ordered MgTe$_{0.25}$Se$_{0.5}$S$_{0.25}$ (space group No. 115) was studied in derived from our DFT code (r²SCAN) and from the RPA on the volume (on r²SCAN's orbitals), where its relative shrinkage in the random-phase approximation (RPA) equals 1.1 %.
Li$_{4}$Ge$_{3}$ (space group No. 71) was studied in derived from ABINIT (r²SCAN) and from the RPA on the volume (on r²SCAN's orbitals), where its relative shrinkage in the random-phase approximation (RPA) equals 1.8 %.